First-principles data

r2SCAN+rVV10 predicts that GaMoSbSe5 (R3m) has a formation energy from the elements of -0.39 eV atom⁻¹.
DFT-HSE06 predicts that AlCd2AsS2 (R3m) has a calculated smallest direct band-gap energy E_g,dir of 2.02 eV.
r2SCAN+rVV10 predicts that Li2PdO6H6 (P-3) has a V/N of 7.2 Å³/atom.
rev-vdW-DF2 predicts that TaRb3S6 (P21) has a V/N of 27.8 Å³/atom.
r2SCAN+U gives NbNiAg3O5 (P-1) (remark: the magnetic order is undecided) a magnetic moment of 0.00 Bohr magnetons per atom.
DFT-r2SCAN gives BaCs3I5 (Cm) a ρ of 4.05 g/cc and a cohesive energy (E_coh) of 2.99 eV atom⁻¹.
DFT-r2SCAN gives Ir2ScAgO6 (C2/m) a V/N of 11.8 Å³/atom.
DFT-r2SCAN gives CrMo3 (214) (P4/nmm) a work function Φ of 4.06 eV.